Simulation summary

| Crystal | Case | Method | Remark | Shortest Mo–Si distance between the molecule and the surface (Mo in the molecule, Si in the surface) [Å] | Shortest H–Ti distance between the molecule and the surface (H in the molecule, Ti in the surface) [Å] | Shortest C–Ti distance between the molecule and the surface (C in the molecule, Ti in the surface) [Å] | Δd_max(Mo–C)/d_0 upon adsorption [%] | Adsorbate net charge from Bader analysis [e] |
|---|---|---|---|---|---|---|---|---|
| clean TiSi2(001) with the C54 structure | bis(cyclopentadienyl)dihydridomolybdenum adsorbed, 1.57 nm² supercell | r2SCAN+rVV10 | the adsorbed molecule has a nearly broken bond; the slab has a lower form | 2.49 | 1.98 | 2.58 | 81 | -0.94 |